At the Stillinger-Weber (force field) level, ZnCd7SeTe7 (space group Pmm2) shows a volume of 32 Å³ per atom.
According to DFT-PBEsol, cubic Mn3Se4 (space group Fd-3m) (remark: not the ground state) has a bulk modulus of 62 GPa.
At the DFT-PBEsol level, trigonal Hf3TaP4 (space group P3m1) shows a volume of 17 Å³ per atom.
According to MS1, MgGeP2 (space group I-42d) has an onset of strong absorption (10 per μm) of 2.748 eV, a reflectance at 589 nm of 27.84 %, a refractive index at 589 nm of 3.234, an extinction coefficient at 589 nm of 0.000, a refractive index at 193 nm of 1.806 and an extinction coefficient at 193 nm of 2.408.
At the PET-OMAD-S (machine-learned potential) level, orthorhombic Pt6GeSi2 (space group Fmmm) (+1.6% biaxial strain in the (001) plane) shows an energy relative to the unstrained cell of 8.100 meV/atom and a mean in-plane stress, positive in tension of 5.226 GPa.
According to DFT-HSE06, orthorhombic WIr2Co (space group Ama2) (remark: doubtful) has a lowest optical phonon at the zone centre (negative if imaginary) of 109.0 cm⁻¹.
According to DFT (LDA), cubic MgIrNiGa (space group F-43m) has a density of states within about 0.2 eV of the Fermi level of 0.421 states/eV per atom, a mean Fermi velocity of 5.279 10⁵ m/s, a shear modulus (Hill average) of 45.97 GPa, a Young's modulus (Hill average) of 127.3 GPa, an elastic constant C11 of 200.0 GPa and an elastic constant C12 of 175.2 GPa.
At the HSE06+D3(BJ) level, triclinic C10H8Cl2CuI2N2 (space group P-1) (+0.5% uniaxial strain along [100]) shows a computed band gap of 3.0 eV.
Measurements on unstrained SnS (Pnma) find a band gap of 1.07 eV. At the DFT-PBEsol level, α-tin monosulfide (+1.6% biaxial strain in the (001) plane) (remark: doubtful: it relaxed to a cell whose proportions differ from the given one's by over 8%) shows a computed band gap of 0.5 eV.
According to DFT-r2SCAN, Ge2Sn3ZnO6 (space group P4mm) has a hole mass (harmonic mean over directions) of 1.311 m_e.
At the PET-OMat-S (machine-learned potential) level, CdBe3S3Te (space group R3m) shows a volume of 19 Å³ per atom.
According to DFT-r2SCAN, tetragonal Mn2IrCo2PdGa2 (space group P-4m2) (+2.4% biaxial strain in the (001) plane) has a strain normal to the (001) plane of -2.590 %.